Calculated properties

alpha-quartz SiO2, carbon substitutional on silicon adjacent to a fluorine substitutional on oxygen (C_Si–F_O), charge -1, atom: C with 3 O at 1.41 to 1.46 Å and 1 Si at 2.15 Å, part of the defect by r²SCAN -> Bader charge of C (ground state) 1.15 e